Calculations on the reaction Si-N + NH3 → Si-NH2 + H-N of one molecule with one Si-N bond in amorphous Si2N2O (at one 1.76 Å bond picked for a low transition state, with the attacked Si bonded to 2 O and 2 N, and the leaving N to 3 Si at angles of 116° and 130° to the bond, at the transition state) with r2SCAN+rVV10 (remark: a learned potential made the glass) yield a Si(attacked)–N(leaving) distance of 2.63 Å, a Si···N separation of the attacked centre and the guest molecule's N of 1.80 Å, a d(N_molecule–H_transferred) of 1.04 Å and a d(N_leaving–H_transferred) of 1.86 Å.